Within GGA-PBE, Cd2CrO4 (#139) (10 GPa) is found to have a total magnetic moment per atom of 0.27 μB per atom.